DFT results

We ran r2SCAN and HSE06 on GdNiSb (F-43m) and found that its max. polar LO freq. is 180 1/cm. When Ba3Ta2VO9 (barium tantalum vanadium oxide) (P-3m1, No. 164) is calculated with r2SCAN+U and HSE06, the max. polar LO freq. is 796 1/cm. We ran DFT-r2SCAN on β-HfF4 and found that its max. polar LO freq. is 688 1/cm. When TiSnO4 (Cm) is calculated with DFT-r2SCAN, the max. polar LO freq. is 811 1/cm. When Ruddlesden-Popper Ba2ZrO4 is calculated with DFT-r2SCAN, the max. polar LO freq. is 643 1/cm. When BaLaCuSe3 (barium lanthanum copper selenide) (Cmcm, No. 63) is calculated with r2SCAN and r2SCAN+rVV10, the max. polar LO freq. is 222 1/cm. When Ba3Rh(CN)3 (P63/m) is calculated with DFT-r2SCAN, the max. polar LO freq. is 1768 1/cm. We ran r2SCAN and r2SCAN+rVV10 on SiSeS (P2_1/c, No. 14) and found that its max. polar LO freq. is 599 1/cm. When β-CoB4O7 is calculated with r2SCAN+U and HSE06, the max. polar LO freq. is 1347 1/cm. We ran DFT-r2SCAN on SrCaTi2Ge2O10 (P2_1, No. 4) and found that its max. polar LO freq. is 886 1/cm. We ran r2SCAN and r2SCAN+rVV10 on CsDyZnSe3 (cesium dysprosium zinc selenide) (Cmcm, No. 63) and found that its max. polar LO freq. is 245 1/cm. When tetragonal SrMoO4 is calculated with DFT-r2SCAN, the max. polar LO freq. is 917 1/cm. We ran DFT-r2SCAN on BaRh2(P2O7)2 (P-1, No. 2) and found that its max. polar LO freq. is 1267 1/cm. When Cu3ScS3 (copper scandium sulfide) (R-3, No. 148) is calculated with DFT-r2SCAN, the max. polar LO freq. is 340 1/cm. When SrZn(CO3)2 (R-3, No. 148) is calculated with DFT-r2SCAN, the max. polar LO freq. is 1560 1/cm. When CaMg14CrO16 (calcium magnesium chromium oxide) (Pmmm, No. 47) is calculated with r2SCAN+U and HSE06, the max. polar LO freq. is 730 1/cm. When SrAgZnF6 (strontium silver zinc fluoride) (C2/c, No. 15) is calculated with r2SCAN and HSE06, the max. polar LO freq. is 497 1/cm. When Ba3LaIrO6 (barium lanthanum iridium oxide) (R-3c, No. 167) is calculated with DFT-r2SCAN, the max. polar LO freq. is 533 1/cm. When In4Te3 (indium telluride) (Pnnm, No. 58) is calculated with r2SCAN and r2SCAN+rVV10, the max. polar LO freq. is 205 1/cm. We ran r2SCAN and r2SCAN+rVV10 on TlBiTe2 (R-3m) and found that its max. polar LO freq. is 130 1/cm. When Ni(SO4)2 (C2/m, No. 12) is calculated with r2SCAN+U+rVV10 and PBEsol+U, the max. polar LO freq. is 1287 1/cm. When C6H4MoN6O8Zn2 (I-42m, No. 121) is calculated with r2SCAN and r2SCAN+rVV10, the max. polar LO freq. is 3244 1/cm. When Ba3Fe2RhO9 (barium iron rhodium oxide) (P-3m1, No. 164) is calculated with r2SCAN+U and HSE06, the max. polar LO freq. is 713 1/cm. When Ag3TaSe4 (silver tantalum selenide) (P-43m, No. 215) is calculated with r2SCAN and r2SCAN+rVV10, the max. polar LO freq. is 255 1/cm. We ran DFT-r2SCAN on Mg2(SeO3)F2 (Pnma) and found that its max. polar LO freq. is 866 1/cm. When wurtzite AlP is calculated with DFT-r2SCAN, the max. polar LO freq. is 498 1/cm. Experimentally, AlP (cubic, F-43m) has a zone-centre LO phonon of 15 THz. When Sm3SbO7 (Cmcm, No. 63) is calculated with DFT-r2SCAN, the max. polar LO freq. is 718 1/cm. When HgZnTe2 (mercury zinc telluride) (P-4m2, No. 115) is calculated with r2SCAN and r2SCAN+rVV10, the max. polar LO freq. is 186 1/cm. When MgNiPt2O6 (magnesium nickel platinum oxide) (Cmmm, No. 65) is calculated with r2SCAN+U, the max. polar LO freq. is 757 1/cm. When tavorite LiCo(SO4)F is calculated with r2SCAN+U and HSE06, the max. polar LO freq. is 1245 1/cm. We ran DFT-r2SCAN on LaZn2PN4 (I-42m, No. 121) and found that its max. polar LO freq. is 954 1/cm. We ran r2SCAN and r2SCAN+rVV10 on LiBrO4·3H2O (P6_3mc, No. 186) and found that its max. polar LO freq. is 3714 1/cm.